Simulation summary

crystal & case & theory & bilayer E_bind per unit area [J/m²] \\
\hline
tungsten selenide (WSe₂) & sheet, bilayer, 0° twist, Se atop Se & PET-MAD-S 1.6+D3(BJ) (machine-learned potential) & 0.309 \\
molybdenum telluride (MoTe₂) & sheet, double layer, 180° relative rotation, Te facing a hollow of the other layer & PBE+D3(BJ) & 0.493 \\